DFT results

BaAgAs in P6$_3$/mmc, no. 194 was studied in DFT-PBEsol, where its K$_0$ equals 52 GPa.

MgCdHg4Se6 in C2 (1 + 1 superlattice) was studied in MACE-MPA-0 (machine-learned potential) (remark: doubtful: it relaxed to a cell whose proportions differ from the given one's by over 8%), where its heat of formation equals -0.4 eV per atom.

Within DFT (LDA), an isolated sheet of indium monoselenide (untwisted bilayer, Se facing a hollow of the other layer) is found to have an ionization potential (IP) of 5.7 eV.

An isolated sheet of magnesium chloride (parallel-stacked bilayer with Cl directly above non-interfacial Cl) was studied in PBE+D3(BJ), where its adhesion energy between the two layers equals 0.185 J/m^2.